First-principles data

formula & space group & system & functional & remark & result \\
\hline
CrNi$_7$ & Fm$\bar{3}$m & - & BLYP & - & density of states within about 0.2 eV of the Fermi level 1.688 states/eV per atom; spin polarisation near the Fermi level -18.31 %; largest spin moment on one atom 2.017 μB \\
PdNi$_3$Sn$_3$ & Cm & - & HISS & - & density of states within about 0.2 eV of the Fermi level 0.352 states/eV per atom \\
CdPd$_2$Ag & Fm$\bar{3}$m & - & rSCAN & - & density of states within about 0.2 eV of the Fermi level 0.243 states/eV per atom; mean Fermi velocity 8.689 10⁵ m/s \\
iron monosilicide & Pm$\bar{3}$m & - & MS2 & - & density of states within about 0.2 eV of the Fermi level 0.085 states/eV per atom \\
Ni$_2$Ag$_2$In$_5$Bi & P3m1 & pressurized to 1.5 GPa & DFT (PBEsol) & - & density of states within about 0.2 eV of the Fermi level 0.464 states/eV per atom \\
CrMn3Ni2 & Amm2 & - & rMS-RPBEl & - & density of states within about 0.2 eV of the Fermi level 1.258 states/eV per atom \\
Cd$_6$SnSiNF & F$\bar{4}$3m & in the Ca$_6$SnSiNF lattice & vdW-DF3-opt1 & doubtful & density of states within about 0.2 eV of the Fermi level 0.386 states/eV per atom \\
FeCo$_2$PtN & P4/mmm & +2% biaxial strain in (001), no Poisson relaxation & r²SCAN-L & - & density of states within about 0.2 eV of the Fermi level 0.654 states/eV per atom; spin polarisation near the Fermi level -65.67 %; largest spin moment on one atom 2.759 μB \\